Simulation summary

Formula & Space group & Case & Theory & Remark & Result \\
\hline
single N-for-Al substitution in the terminating Al plane of NiAl(100) & - & off-site relaxation of N & rev-vdW-DF2 & this method missed its lab check on pure metals; metastable, as the impurity lies over 1 eV lower away from the site; reference state: run without spin, though it may be magnetic & segregation energy relative to the equivalent site 5.7 Å below the surface (negative if this site is favored) -1.69 eV \\
Ti & P6₃/mmc & Bi substituting for Ti at the I2 intrinsic stacking fault on (0001) & RPBE on r²SCAN geometries & not checked against measurements & E_seg at the site nearest the fault plane, negative for binding -0.496 eV \\
Al₃Sc intermetallic & Pm3̄m & substitutional Mo on the Al sublattice at an anti-phase boundary on (111), R = 1/2[11̄0] & RPBE on rescaled r²SCAN geometries (VASP) & not checked against measurements & E_seg at the site nearest the fault plane, negative for binding 0.001 eV; segregation energy at the lowest-energy site near the fault (negative = bound) -0.851 eV \\
indium antimonide (InSb) & F4̄3m & P_Sb at the (111) intrinsic stacking fault, q = 0 & r²SCAN (VASP) & not checked against measurements & E_seg at the site nearest the fault plane, negative for binding 0.015 eV; segregation energy at the lowest-energy site near the fault (negative = bound) 0.009 eV \\
Al & Fm3̄m & Ca solute atom at an Al lattice site, coherent TB on (111), & RPBE on rescaled r²SCAN geometries (VASP) & not checked against measurements; the reference site may not be converged & E_seg at the site nearest the fault plane, negative for binding -0.051 eV; segregation energy at the lowest-energy site near the fault (negative = bound) -0.116 eV \\
zinc oxide (ZnO) & P6₃mc & Ga_Zn at the (101̄0) IDB* inversion domain boundary, q = +1 & r2SCAN meta-GGA & not checked against measurements & E_seg at the site nearest the fault plane, negative for binding 0.050 eV; segregation energy at the lowest-energy site near the fault (negative = bound) -0.087 eV \\
Cu & Fm3̄m & Cl solute atom at an Cu lattice site, coherent TB on (111), & r2SCAN meta-GGA & not checked against measurements & E_seg at the site nearest the fault plane, negative for binding -0.051 eV; segregation energy at the lowest-energy site near the fault (negative = bound) -0.062 eV \\
gallium arsenide (GaAs) & F4̄3m & H_i at a (110) anti-phase boundary (APB), after in-plane rigid-body translation from the ideal configuration, in the +1 charge state & r²SCAN (VASP) & not checked against measurements & minimum segregation energy over the fault sites (E_seg < 0 when bound) -0.781 eV \\
P_Ir defect 0.6 Å beneath the Si-terminated (011) surface of IrSi & - & b < a < c setting, P relaxes off-site & r²SCAN+rVV10 on rescaled rev-vdW-DF2 geometries & the same calculation in rev-vdW-DF2 missed its lab check on pure metals; reference state: a whole plane shifted sideways, so it may depend on the slab's size & segregation energy relative to the equivalent site 3.5 Å below the surface (negative if this site is favored) -1.15 eV \\
Ru & P6₃/mmc & Pb substituting for Ru at the unstable stacking fault for 1/3[11̄00] slip on (0001) & PBEsol on r²SCAN geometries & not checked against measurements; the reference site may not be converged & E_seg at the site nearest the fault plane, negative for binding -0.999 eV \\
gallium antimonide (GaSb) & F4̄3m & Te solute atom at an Sb lattice site, coherent TB on (111),, rotational twin, defect charge q = +1 & HSE06 on r²SCAN geometries & not checked against measurements & dopant segregation energy at the site closest to the fault plane, taken from the side of the polar fault with the lower dopant energy, negative values meaning segregation is favored -0.017 eV \\
SiC & P6₃mc & sulfur occupying the silicon site at a single Shockley fault with (4,2) stacking on the (0001) plane, 6H polytype, Zhdanov notation read towards the Si face, charge state 0 & PBEsol on r²SCAN geometries & not checked against measurements; a lower structure may be missing & E_seg at the site nearest the fault plane, negative for binding -0.077 eV \\
aluminum nitride (AlN) & F4̄3m & S_N at the (111) intrinsic stacking fault, q = +1 & PBEsol on rescaled r²SCAN geometries (VASP) & not checked against measurements; uncertain by about 0.02 eV from the potential step across the fault & dopant segregation energy at the site closest to the fault plane, taken from the side of the polar fault with the lower dopant energy, negative values meaning segregation is favored 0.481 eV; minimum segregation energy over sites near the planar fault, for the side of the polar fault on which the defect has the lower energy, negative if bound to the fault -0.072 eV \\
Rh & Fm3̄m & Si_Rh at the (111) intrinsic stacking fault & r2SCAN meta-GGA & not checked against measurements & E_seg at the site nearest the fault plane, negative for binding -0.123 eV \\
Ir & Fm3̄m & Zn substituting for Ir at the unstable stacking fault for 1/6[112̄] slip on (111) & PBEsol on r²SCAN geometries & not checked against measurements & E_seg at the site nearest the fault plane, negative for binding -0.185 eV \\
indium phosphide (InP) & F4̄3m & substitutional Sc on the In sublattice at an anti-phase boundary on (110), after in-plane rigid-body translation from the ideal configuration, in the 0 charge state & HSE06 on r²SCAN geometries & not checked against measurements & E_seg at the site nearest the fault plane, negative for binding 0.768 eV; segregation energy at the lowest-energy site near the fault (negative = bound) -0.056 eV \\
gallium nitride (GaN) & P6₃mc & Zr substituting for Ga at the I2 intrinsic stacking fault on (0001), q = +1 & PBEsol on r²SCAN geometries & not checked against measurements & dopant segregation energy at the site closest to the fault plane, taken from the side of the polar fault with the lower dopant energy, negative values meaning segregation is favored 0.229 eV; minimum segregation energy over sites near the planar fault, for the side of the polar fault on which the defect has the lower energy, negative if bound to the fault 0.013 eV \\
zinc telluride (ZnTe) & F4̄3m & Fe_Zn at the (111) intrinsic stacking fault, q = +1 & HSE06 on r²SCAN geometries & not checked against measurements & dopant segregation energy at the site closest to the fault plane, taken from the side of the polar fault with the lower dopant energy, negative values meaning segregation is favored 0.000 eV; minimum segregation energy over sites near the planar fault, for the side of the polar fault on which the defect has the lower energy, negative if bound to the fault -0.005 eV \\
cadmium telluride (CdTe) & F4̄3m & Sc solute atom at an Cd lattice site, coherent TB on (111),, rotational twin, defect charge q = +1 & r2SCAN meta-GGA & not checked against measurements & dopant segregation energy at the site closest to the fault plane, taken from the side of the polar fault with the lower dopant energy, negative values meaning segregation is favored -0.012 eV \\
Ge & Fd-3m & In on Ge's site at the coherent twin boundary on (111), charge -1 & r²SCAN (VASP) & not checked against measurements & E_seg at the site nearest the fault plane, negative for binding -0.025 eV \\
RuAl intermetallic & Pm3̄m & substitutional V on the Al sublattice at an anti-phase boundary on (110), R = 1/2[11̄1], after in-plane sliding away from the ideal structure & RPBE on r²SCAN geometries & not checked against measurements & E_seg at the site nearest the fault plane, negative for binding 0.048 eV; segregation energy at the lowest-energy site near the fault (negative = bound) 0.016 eV \\
Si & Fd3̄m & Au interstitial at the (111) intrinsic stacking fault, q = +1 & r²SCAN (VASP) & not checked against measurements & minimum segregation energy over the fault sites (E_seg < 0 when bound) -0.310 eV \\
Ge occupying a single Si vacancy 3.1 Å below the δ-Ni₂Si(100) surface with Ni termination & - & shortest axis b, longest axis c & RPBE on rescaled rev-vdW-DF2 geometries & the same calculation in rev-vdW-DF2 missed its lab check on pure metals & segregation energy relative to the equivalent site 3.5 Å below the surface (negative if this site is favored) 0.00 eV \\
Cu_Si defect 2.1 Å beneath the Sc-terminated (010) surface of ScSi & - & axes c < a < b & RPBE on rescaled rev-vdW-DF2 geometries & the same calculation in rev-vdW-DF2 missed its lab check on pure metals; run without spin, though it may be magnetic; reference state: run without spin, though it may be magnetic & segregation energy relative to the equivalent site 5.4 Å below the surface (negative if this site is favored) -0.16 eV \\
Ta & Im3̄m & Cd substituting for Ta at the unstable stacking fault for 1/2[11̄1] slip on (110) & RPBE on r²SCAN geometries & not checked against measurements & E_seg at the site nearest the fault plane, negative for binding 0.002 eV \\
Ag & Fm-3m & Zn on Ag's site at the top of the slip by 1/6[11-2] on (111) & PBEsol on r²SCAN geometries & not checked against measurements & E_seg at the site nearest the fault plane, negative for binding -0.014 eV \\
tungsten silicide (WSi₂) & I4/mmm & W-site Fe at a (110) planar stacking fault (SF), R = 1/4[11̄1] & RPBE on r²SCAN geometries & not checked against measurements & E_seg at the site nearest the fault plane, negative for binding 0.138 eV; segregation energy at the lowest-energy site near the fault (negative = bound) -0.110 eV \\
W_Si defect 3.0 Å beneath the Co/Si-terminated (100) surface of CoSi & - & - & r²SCAN+rVV10 on rescaled rev-vdW-DF2 geometries & the same calculation in rev-vdW-DF2 missed its lab check on pure metals; the slab may have a lower magnetic state & segregation energy relative to the equivalent site 4.4 Å below the surface (negative if this site is favored) -0.07 eV \\
indium arsenide (InAs) & F4̄3m & Se solute atom at an As lattice site, coherent TB on (111),, rotational twin, defect charge q = +1 & HSE06 on r²SCAN geometries & not checked against measurements & dopant segregation energy at the site closest to the fault plane, taken from the side of the polar fault with the lower dopant energy, negative values meaning segregation is favored -0.013 eV \\
aluminum antimonide (AlSb) & F4̄3m & Mn_Al at the (111) intrinsic stacking fault, q = -1 & r2SCAN meta-GGA & not checked against measurements & dopant segregation energy at the site closest to the fault plane, taken from the side of the polar fault with the lower dopant energy, negative values meaning segregation is favored -0.011 eV; minimum segregation energy over sites near the planar fault, for the side of the polar fault on which the defect has the lower energy, negative if bound to the fault -0.014 eV \\
W & Im-3m & Ta on W's site at the top of the slip by 1/2[11-1] on (112) & RPBE on r²SCAN geometries & not checked against measurements & E_seg at the site nearest the fault plane, negative for binding 0.055 eV \\
Au & Fm3̄m & Se_Au at the (111) intrinsic stacking fault & RPBE on rescaled r²SCAN geometries (VASP) & not checked against measurements & E_seg at the site nearest the fault plane, negative for binding -0.082 eV \\